Compound & Symmetry & Case & Method & Remark & Result & measured \\
\hline
Na$_3$TaSe$_3$S & Cm, no. 8 & - & r2SCAN meta-GGA & - & average volume per atom 31.0 Å^3/atom & - \\
chalcopyrite ZnSnP2 & I-42d & +3% uniaxial strain along [110], other dimensions held & DFT-LDA & - & calculated energy gap 0.43 eV & unstrained ZnSnP2 (I-42d): band gap 1.66 eV \\
Na$_2$ThAs$_2$ & P-3m1, no. 164 & - & r2SCAN meta-GGA & - & formation energy -1.06 eV per atom & - \\
RbMgSbI$_6$ & P312, no. 149 & - & GGA-PBEsol & - & elastic modulus C$_{33}$ 8.18 GPa; elastic modulus C$_{44}$ 4.48 GPa; Voigt-Reuss-Hill Poisson ratio ν$_{VRH}$ 0.323; isotropic aggregate V$_P$ 1.935 km/s; transverse sound velocity v$_t$ of the polycrystalline aggregate 0.989 km/s; θ$_D$ from the mean sound velocity 92.88 K & - \\
Hf$_2$TiSe$_4$S$_2$ & P-1, no. 2 & - & optB88-vdW & doubtful: it includes the strain energy of another functional's geometry & formation energy -1.50 eV per atom & - \\
Ge$_5$Si & P3m1, no. 156 & [0001] axis strained uniaxially by +1.6% & r2SCAN-L & - & strain energy E$_s$ -0.004 meV atom⁻¹; uniaxial stress (+ tensile, − compressive) 2.066 GPa & - \\
GeAsSe & Pnna, no. 52 & - & rVV10 & - & formation energy -0.15 eV per atom & - \\
Li2Ga2SeTe3 & C2 & - & r2SCAN meta-GGA & - & bulk modulus 32 GPa & - \\
SrInGa & P3m1, no. 156 & - & GGA-PBEsol & without LO-TO splitting & highest phonon wavenumber at q = 0 (without LO–TO splitting) 191 cm^-1 & - \\
MgInGaTe2S2 & P1 & - & PET-MAD-S 1.6 (machine-learned potential) & - & Voigt–Reuss–Hill shear modulus 18.27 GPa; isotropic Young's modulus in the Voigt–Reuss–Hill (VRH) scheme 46.29 GPa; Voigt-Reuss-Hill Poisson ratio ν$_{VRH}$ 0.267; isotropic aggregate V$_P$ 3.628 km/s; transverse sound velocity v$_t$ of the polycrystalline aggregate 2.045 km/s; θ$_D$ from the mean sound velocity 221.3 K & - \\
SrZn2F6 & P-31m & -2% uniaxial strain along [1-100] & r2SCAN meta-GGA & - & strain energy E$_s$ 1.060 meV atom⁻¹; uniaxial stress (+ tensile, − compressive) -1.192 GPa & - \\
Ca$_4$HgO$_5$ & I4/m, no. 87 & constrained to the Cd$_4$HgO$_5$ lattice & r2SCAN meta-GGA & - & mean distance to the closest neighbouring atom 2.323 Å; average Ca-site bond length (6 nearest neighbors) 2.356 Å & - \\